{"compound": "chalcopyrite zinc tin phosphide", "space_group": "I4̄2d", "method": "DFT-PBEsol", "theoretical VBM–CBM gap [eV]": 0.81, "measured": "band gap 1.45 eV (chalcopyrite)"}